DFT results

Calculations on NiBeF6 (space group R-3, rhombohedral) with r2SCAN+U yield a density ρ of 4.10 g/cm³ and a ΔE vs. competing phases of 103 meV atom⁻¹.
Calculations on AgBCl4 (space group I-4, tetragonal) with PBEsol yield a density ρ of 2.95 g/cm³.
Calculations on NbNaO2 (space group P6_3/mmc, hexagonal) with r²SCAN yield a density ρ of 5.64 g/cm³, a ΔE vs. competing phases of -88 meV atom⁻¹ and a cohesive energy (E_coh) of 5.76 eV atom⁻¹.
Calculations on Rh4SnB2 (space group I4/mcm) with r²SCAN yield a ΔE_f of -0.3 eV atom⁻¹.
With HSE06+D3, we obtain for MgSbO2Cl (space group P2_1/m, monoclinic) a ΔE_f of -1.9 eV atom⁻¹.
With r²SCAN, we obtain for Bi4SrTe3 (space group Pm-3m, cubic) a density ρ of 7.75 g/cm³, a cohesive energy (E_coh) of 2.73 eV atom⁻¹ and a density of states at the Fermi level of 0.668 per eV per atom.
With r²SCAN, we obtain for PdNb2 (space group I4/mmm, tetragonal) a mean absorption cross section per unit volume of a small sphere in water at wavelengths from 700 to 1350 nm of 3.5 μm² per μm³ and a mean absorption cross section per unit volume of a small sphere in water at wavelengths from 400 to 700 nm of 12.0 μm² per μm³.
Calculations on BeNi3Mg2 (space group R-3m, rhombohedral) with r²SCAN yield a r2SCAN electron-phonon resistivity at 300 K in the lowest-resistivity direction of 6.57 uOhm cm, a resistivity anisotropy ρ_max/ρ_min (r2SCAN) of 2.72, a phonon-limited resistivity at 77 K from the Ziman formula (r2SCAN) of 1.17 uOhm cm, a temperature coefficient of resistivity (TCR) due to electron-phonon scattering at 300 K of 0.40 % per K, a r2SCAN Drude scattering time τ at 300 K of 20.1 fs and a Drude plasma frequency calculated with r2SCAN of 4.63 eV.
Calculations on SnTiO4 (space group P2/c, monoclinic) with r²SCAN yield a cell volume per atom of 11 Å^3/atom.
With PBEsol, we obtain for TcSi (space group Pm-3m, cubic) a net magnetic moment μ of 0.0 Bohr magnetons per atom.
With r2SCAN+rVV10, we obtain for CdK4Sb2 (space group R-3m, rhombohedral) a ΔE_f of -0.5 eV atom⁻¹.
With r2SCAN+rVV10, we obtain for lithium trisilicate (space group Cmc2_1, orthorhombic) a ΔE_f of -2.9 eV atom⁻¹.
With r2SCAN+rVV10 with independent particles and HSE06's gap, at long wavelengths, we obtain for Ba3GeS5 (space group Pnma, orthorhombic) a zero-frequency birefringence at the independent-particle level of 0.036 and an index of refraction n(λ → ∞) at the independent-particle level of 2.23.
Calculations on zinc antimonate (space group P-31m, trigonal) with r²SCAN yield an electron density-of-states effective mass of 0.26 m0, a smallest principal value of the conduction-band effective mass tensor of 0.25 m0, a heaviest principal electron mass of 0.29 m0, a splitting between the lowest and next conduction bands at the conduction band minimum of 4.07 eV, a valence-band DOS effective mass of 10.91 m0 and a hole effective mass in the lightest direction of 1.38 m0.
Calculations on MoBa3O3N2 (space group Fmm2, orthorhombic) (temperature: 300) with Boltzmann equation in r2SCAN+rVV10 yield a directionally averaged lattice thermal conductivity κ_L at 300 K from the r2SCAN phonon BTE of 1.23 W m-1 K-1.
Calculations on Zr2CoIrBi2 (space group P-4m2) with HSE06 yield a calculated energy gap of 1.1 eV.
Calculations on ramsayite (Ti2Na2Si2O9) with HSE06 yield a calculated energy gap of 5.1 eV.
With r²SCAN, we obtain for IrCuBe2 (space group Fm-3m) a density ρ of 11.14 g/cm³, a ΔE vs. competing phases of 45 meV atom⁻¹, a cohesive energy (E_coh) of 5.07 eV atom⁻¹ and a density of states at the Fermi level of 0.28 per eV per atom.
Calculations on Na2ZnTiO4 (space group P2/c) with r²SCAN yield a ΔE_f of -2.4 eV atom⁻¹.
With r2SCAN+rVV10, we obtain for Au3Rb2CsAs2 (space group R-3m, rhombohedral) (remark: without LO-TO splitting) a highest phonon wavenumber at q = 0 (without LO–TO splitting) of 222 1/cm.
With PBEsol, Reuss's bound at 300 K, we obtain for PbPr2N (space group P6_3/mmc, hexagonal) a PBEsol Reuss bulk modulus K_R at 300 K of 77 GPa.
Calculations on Pt2Li5P2 (space group R-3m, rhombohedral) (wavelength: 633, thickness: 10) with r2SCAN, from the optical spectrum yield a plasma frequency of the Drude term of 4.68 eV.
With r²SCAN, we obtain for Cs2SrTa2O7 (space group C2/c) a clamped-ion dielectric permittivity ε(∞) of 2.87, a lowest zone-centre optical mode frequency of 27 1/cm and a max. Gamma-point phonon frequency (incl. LO/TO splitting) of 894 1/cm.
Calculations on defect chalcopyrite HgGa2S4 (space group I-4) with r²SCAN yield an effective mass of electrons of 0.23 m0.